First-principles data

CaCd2MgSe4 (space group P2/m, No. 10) was studied in DFT (PBEsol), where its atomic volume equals 22.6 A^3/atom.
AgMg2Ni (space group Fm-3m, No. 225) was studied in MACE-MPA-0 (machine-learned potential), where its atomic volume equals 16.4 A^3/atom.
Within DD-r2SCANH+SOC, Au2BrI (space group P-421m) (-1% uniaxial strain along [110]) is found to have a theoretical electronic band gap of 2.63 eV.
Within DFT (PBEsol), Cl2INa (space group P6_3/mmc, No. 194) is found to have a static k value of 7.1.
CoPSe (space group P213) was studied in hybrid DFT (HSE06), where its ρ equals 6.517 g cm⁻³, its average nearest-neighbor distance equals 2.274 Å, its a-axis length equals 5.563 Å and its average nearest-neighbor distance at the 6-coordinate Co site equals 2.319 Å. Experiment gives CoPSe (pyrite type, high-pressure modification, Pa-3) a density of 6.29 g/cm³ (298 K, X-ray density).
Within DFT (PBEsol), AsMoN (space group Cmc2_1, No. 36) is found to have a density of electronic states g(E) within roughly 0.2 eV on either side of the Fermi level of 0.338 states/eV per atom, a polycrystalline shear modulus in the Voigt-Reuss-Hill approximation of 124.3 GPa, an isotropic Young's modulus in the Voigt–Reuss–Hill (VRH) scheme of 315.6 GPa, a ν_VRH of 0.270, a longitudinal wave speed c_L in a polycrystal of 6.881 km/s and an aggregate shear-wave velocity V_S of 3.862 km/s.
Within DFT (LDA), AsCaLi (space group P-6m2, No. 187) (remark: doubtful: the gap is so narrow that the bands may be inverted) is found to have a m_h* (harmonic average over directions) of 0.726 mₑ.
Hf2WAl3 (space group R-3m) was studied in DFT (r2SCAN), where its a-axis length equals 5.258 Å, its c lattice constant equals 13.10 Å, its ρ equals 9.876 g cm⁻³ and its average nearest-neighbor distance equals 2.783 Å.